Simulation summary

gas-phase ion-pair formation e⁻ + AlMe2(CH2Ph) → AlMe2⁺ + CH2Ph⁻ + e⁻ by r²SCAN-D4//ωB97X-D3(BJ) (remark: not checked against measurements) → thermochemical onset at 0 K 8.24 eV
dissociative electron attachment to gas-phase MoF$_3$ yielding F⁻ and MoF$_2$ by r²SCAN-D4//ωB97X-D3(BJ) (remark: not checked against measurements) → thermochemical onset at 0 K 2.19 eV
the gas-phase dissociative ionization e⁻ + PdMe2 → PdMe + CH3⁺ + 2 e⁻ by ωB97M-V//ωB97X-D3(BJ) (remark: not checked against measurements) → thermochemical onset at 0 K 11.75 eV
gas-phase dissociative electron attachment e⁻ + ZnMe(NEtMe) → Zn(NEtMe) + CH3⁻ by ωB97M-V//ωB97X-D3(BJ) (remark: not checked against measurements) → thermochemical onset at 0 K 3.24 eV